{"formula": "BaErCuS₃", "sg": "Cmcm, #63", "xc": "derived from a search for surface states (r2SCAN+rVV10)", "remark": "4f levels left out", "surface-to-bulk band gap ratio (semilocal DFT) [%]": 100}
{"formula": "chalcopyrite BeSiAs₂", "xc": "derived from a search for surface states (r2SCAN)", "remark": "may differ on a face or cut of like energy", "surface-to-bulk band gap ratio (semilocal DFT) [%]": 45}
{"formula": "Sr₃Zr₂O₇", "sg": "I4/mmm, #139", "xc": "derived from a search for surface states (r2SCAN)", "surface-to-bulk band gap ratio (semilocal DFT) [%]": 98}
{"formula": "InSbSe", "sg": "Pnma, #62", "xc": "derived from a search for surface states (r2SCAN+rVV10)", "remark": "may differ on a face or cut of like energy", "surface-to-bulk band gap ratio (semilocal DFT) [%]": 99}
{"formula": "SrGe2O5", "sg": "Cmce", "xc": "derived from a search for surface states (r2SCAN)", "surface-to-bulk band gap ratio (semilocal DFT) [%]": 100}
{"formula": "Ba4Ga6O13", "sg": "Iba2", "xc": "derived from a search for surface states (r2SCAN)", "remark": "the crystal distorts in a learned potential", "surface-to-bulk band gap ratio (semilocal DFT) [%]": 95}
{"formula": "Ba₃ZnO₄", "sg": "Pnma, #62", "xc": "derived from a search for surface states (r2SCAN)", "remark": "may differ on a face or cut of like energy", "surface-to-bulk band gap ratio (semilocal DFT) [%]": 58}
{"formula": "LaZn2PN4", "sg": "I-42m", "xc": "derived from a search for surface states (r2SCAN)", "remark": "may differ on a face or cut of like energy", "surface-to-bulk band gap ratio (semilocal DFT) [%]": 68}
{"formula": "GaAl₂As₃", "sg": "Cc, #9", "xc": "derived from a search for surface states (r2SCAN)", "remark": "may differ on a face or cut of like energy", "surface-to-bulk band gap ratio (semilocal DFT) [%]": 70}
{"formula": "Ga3AlP4", "sg": "I-42m", "xc": "derived from a search for surface states (r2SCAN)", "remark": "may differ on a face or cut of like energy", "surface-to-bulk band gap ratio (semilocal DFT) [%]": 75}
{"formula": "chalcopyrite ZnSiP2", "sg": "I-42d", "xc": "derived from a search for surface states (r2SCAN+rVV10)", "remark": "may differ on a face or cut of like energy", "surface-to-bulk band gap ratio (semilocal DFT) [%]": 65}
{"formula": "Er₂Ge₂O₇", "sg": "Fd3̄m, #227", "xc": "derived from a search for surface states (r2SCAN)", "remark": "may differ on a face or cut of like energy; a learned potential puts a cut that couldn't be used 0.39 J/m² lower; 4f levels left out", "surface-to-bulk band gap ratio (semilocal DFT) [%]": 69}
{"formula": "CaSn(BO3)2", "sg": "R-3", "xc": "derived from a search for surface states (r2SCAN)", "remark": "may differ on a face or cut of like energy", "surface-to-bulk band gap ratio (semilocal DFT) [%]": 88}
{"formula": "ordered Sc₀.₅In₀.₅N", "sg": "Pmc2₁, #26", "xc": "derived from a search for surface states (r2SCAN)", "remark": "may differ on a face or cut of like energy", "surface-to-bulk band gap ratio (semilocal DFT) [%]": 71}
{"formula": "FeSbSe", "sg": "P2₁/c, #14", "xc": "derived from a search for surface states (r2SCAN)", "remark": "may differ on a face or cut of like energy", "surface-to-bulk band gap ratio (semilocal DFT) [%]": 31}
{"formula": "Ba₂Bi₂O₅", "sg": "P2₁/c, #14", "xc": "derived from a search for surface states (r2SCAN)", "surface-to-bulk band gap ratio (semilocal DFT) [%]": 100}